Compound & System & Method & Remark & Result \\
\hline
hydroxylated monoclinic-HfO$_2$(-111) carrying 2.3 terminal and 2.3 bridging OH/nm², after 3.1/nm² substitutions of Cl for OH & one impact of a neutral 50 eV Ar atom, normal impact, aimed 0.1 Å from the top Hf atom, perpendicular distances of the path 1.87 Å to O level with the top and 0.10 Å to Hf 1.0 Å below the top, slab temperature 0 K, depth zero at the host's highest atom, positive into the slab, negative above & r2SCAN molecular dynamics & the pseudopotentials make the closest collision's repulsion too high; one trajectory, not a mean & distance from the projectile to its nearest atom (at 0.8 fs) 3.66 Å; distance from the projectile to its nearest atom (at 5 fs) 3.17 Å; distance from the projectile to its nearest atom (at 9.2 fs) 2.74 Å; distance from the projectile to its nearest atom (at 13.4 fs) 2.41 Å; distance from the projectile to its nearest atom (at 17.7 fs) 2.04 Å; distance from the projectile to its nearest atom (at 23.6 fs) 1.39 Å \\
bare TiN(100) & one impact of a neutral 25 eV Ar atom, incident along the normal, on a line that passes 1.08 Å from N at the top and 1.12 Å from Ti 0.2 Å below the top, slab at 0 K, depths below the host's highest atom, negative above it & r2SCAN molecular dynamics & one trajectory, not a mean & distance from the projectile to its nearest atom (at 38.5 fs) 1.96 Å; distance from the projectile to its nearest atom (at 65.5 fs) 2.44 Å; distance from the projectile to its nearest atom (at 88 fs) 2.84 Å; distance from the projectile to its nearest atom (at 107.6 fs) 3.04 Å; distance from the projectile to its nearest atom (at 140.7 fs) 3.26 Å; distance from the projectile to its nearest atom (at 158.7 fs) 3.40 Å \\
Si(100)-(2×1) with H-saturated dimers (1 H on each dimer Si) & one impact of a neutral 25 eV Xe atom, θ$_i$ = 0°, b = 1.92 Å from Si at −1.2 Å and 0.14 Å from Si at −2.5 Å relative to the top, T$_{slab}$ = 0 K, depth positive below the host's top atom and negative above & r2SCAN molecular dynamics & one trajectory, not a mean & distance from the projectile to its nearest atom (at 1.3 fs) 3.38 Å; distance from the projectile to its nearest atom (at 11.6 fs) 3.07 Å; distance from the projectile to its nearest atom (at 22.3 fs) 2.90 Å; distance from the projectile to its nearest atom (at 33.1 fs) 2.92 Å; distance from the projectile to its nearest atom (at 44.1 fs) 2.83 Å; distance from the projectile to its nearest atom (at 55.1 fs) 2.48 Å \\
bare α-Al$_2$O$_3$ (0001) slab & one impact of a neutral 50 eV Ar atom, incident along the normal, aimed at a point 0.1 Å from the highest Al atom, on a line that passes 0.10 Å from Al at the top and 1.61 Å from O 0.1 Å below the top, slab at 0 K, depths below the host's highest atom, negative above it & r2SCAN molecular dynamics & one trajectory, not a mean & distance from the projectile to its nearest atom (at 0.8 fs) 3.87 Å; distance from the projectile to its nearest atom (at 5 fs) 3.22 Å; distance from the projectile to its nearest atom (at 9.2 fs) 2.57 Å; distance from the projectile to its nearest atom (at 13.4 fs) 1.92 Å; distance from the projectile to its nearest atom (at 18.5 fs) 1.32 Å; distance from the projectile to its nearest atom (at 19.4 fs) 1.31 Å \\
bare Mo(110) slab & one impact of a neutral 50 eV Ar atom, incident angle 55° (0° = normal), undeflected path 1.28 Å from one Mo and 1.59 Å from a second, both in the top layer, sample at 0 K, depths referenced to the topmost host atom, negative outward & r2SCAN molecular dynamics & one trajectory, not a mean & distance from the projectile to its nearest atom (at 104.7 fs) 4.51 Å \\
reconstructed F-terminated a-SiO$_2$ surface & one impact of a neutral 25 eV H atom, normal impact, in-plane distance from the aim point 0.56 Å for F (depth 1.4 Å) and 0.92 Å for Si (depth 2.3 Å), sample at 0 K, depths referenced to the topmost host atom, negative outward & r2SCAN molecular dynamics & one trajectory, not a mean; a learned potential made the glass & distance from the projectile to its nearest atom (at 6.2 fs) 1.22 Å; distance from the projectile to its nearest atom (at 7.2 fs) 0.98 Å; distance from the projectile to its nearest atom (at 19.7 fs) 0.86 Å; distance from the projectile to its nearest atom (at 26.8 fs) 0.58 Å; distance from the projectile to its nearest atom (at 33 fs) 1.65 Å; distance from the projectile to its nearest atom (at 50.6 fs) 2.14 Å \\